First-principles data

crystal & symmetry & case & theory & remark & result \\
\hline
amorphous InGaZnO4 & - & Ga atom (bonded to 4 O and 1 H; to 4 O without the defect; 1.74 Å from the defect) at an O vacancy holding one H (charge -1; as H on metal; the missing O was bonded to 2 Ga and 1 Zn; nearest metals Ga at 1.9 Å, Zn at 2.1 Å, Ga at 2.7 Å, Ga at 3.1 Å and Zn at 3.4 Å) & HSE06 on r2SCAN geometries & such values missed their lab check; a learned potential made the glass; it may ionize in a larger cell; metals trap two of the electrons, and in HSE06 such forms are almost never as stable as charge +1 & ⁷¹Ga quadrupolar coupling constant C_Q 17.8 MHz \\
4H-SiC(0001), with one OH on each top Si atom & - & ordered monolayer of the aminosilane C22H49NSi (O-H* + R-SiMe2(NMe2) → O-SiMe2R* + HNMe2, R = octadecyl), 2.44 molecules per nm², 1 per cell & rev-vdW-DF2 & this kind of calculation missed its lab check; on the hexagonally stacked one of this polytype's two terraces & coating thickness t (highest atom of the surface before coating to highest atom of the monolayer, H ignored) 13.1 Å \\
the gas-phase reaction Zr(OH)(OMe)3 → Zr(OMe)3 + OH & - & - & a collision-limit estimate on ωB97M(2)//PBE0-D3(BJ) & not checked against measurements & log10 of the upper limit to the high-pressure-limit rate constant (s⁻¹) at 200 °C -39.4; log10 of the upper limit to the high-pressure-limit rate constant (s⁻¹) at 300 °C -29.4; log10 of the upper limit to the high-pressure-limit rate constant (s⁻¹) at 400 °C -22.4 \\
t-Hf$_{0.5}$Zr$_{0.5}$O$_{2}$ (space group P42/nmc) with 6.25% Y on cation sites, 1.56% compensating V_O and 3.12% uncompensated V_O, each per O site & - & stress-free, one quasi-random Hf15Zr15Y2O61 cell & HSE06 & not checked against measurements & theoretical bandgap (counting any defect levels) 1.90 eV \\
CoSi$_{2}$ & Fm-3m & Al impurity, rich limits set by the pure elements or spontaneous vacancies, ignoring other compounds & PBEsol on r2SCAN geometries & the same calculation in r2SCAN missed its lab check; this route is in doubt & Q (V_Si mechanism, equilibrium, Co-rich, from the most stable site) 3.36 eV; activation energy for Si-vacancy-mediated diffusion at equilibrium under Si-rich conditions, referenced to the most stable site 4.22 eV \\
C & Fd-3m & under a constant hydrostatic pressure of 8 GPa, in tension along [100], other stresses relaxed, stress and strain counted from the hydrostatic state & r²SCAN & - & shortest interatomic distance d(C–C) at the highest stress for pairs that were neighbours before straining 1.76 Å; longest C–C bond length at peak stress (bonds as defined in the unstrained crystal) 1.76 Å \\
reaction Me-amd* → CH3CNCH3* + CH3N* on Si-terminated MnP-type RhSi(011) (axes b < a < c) & - & Me-amd: N,N'-dimethylacetamidinate & harmonic transition-state theory on RPBE//rev-vdW-DF2 & - & log10 k$_{f}$(200 °C) in s⁻¹ -1.6; log10 k$_{f}$(300 °C) in s⁻¹ 1.0; log10 k$_{f}$(400 °C) in s⁻¹ 2.7; log10(k$_{rev}$/s⁻¹) at 300 °C, per site at unit coverages 9.6 \\
HfCp2Me2 adsorbed on Si(100)-(2×1), with one OH and one H on each dimer, and every OH on the same side of the row & - & coverage 0.85 per nm², intact & HSE06-D3//r2SCAN+rVV10 & not checked against measurements & E$_{ads}$ (negative for stable adsorption) -0.86 eV \\